First-principles data

KIrSi [No. 129] | r²SCAN+rVV10 | E_f -0.5 eV atom⁻¹
SrLa2Zn2Ga2 [R-3m] | r²SCAN | E_f -0.5 eV atom⁻¹
IrCu3Zn4 [No. 51] | r²SCAN | E_f -0.1 eV atom⁻¹
SrMg5Ge3 [No. 63] | r²SCAN | E_f -0.4 eV atom⁻¹
CuTeF6 [No. 15] | r²SCAN | E_f -2.0 eV atom⁻¹
RbK3Mg2Sn2 [No. 6] | r²SCAN | E_f -0.2 eV atom⁻¹
U2Mn2C3 [C2/m] | r²SCAN | E_f -0.2 eV atom⁻¹
C5H2F2N2O3 [No. 14] | r²SCAN+rVV10 | E_f -0.3 eV atom⁻¹
CsRb2Pa3S8 [No. 8] | r²SCAN+rVV10 | E_f -1.7 eV atom⁻¹
CaLaGe [No. 189] | r²SCAN | E_f -0.7 eV atom⁻¹
Ti3CoPd2 [P4/mmm] | r²SCAN | E_f -0.5 eV atom⁻¹
SrPd3Ga4 [No. 123] | r²SCAN | E_f -0.6 eV atom⁻¹
LaSc2Mg3 [P4/mmm] | r²SCAN | E_f -0.1 eV atom⁻¹
YInSi [No. 63] | r²SCAN | E_f -0.6 eV atom⁻¹
Y8Pd2Cu [No. 12] | r²SCAN | E_f -0.3 eV atom⁻¹
HfPd6In [P4/mmm] | r²SCAN | E_f -0.7 eV atom⁻¹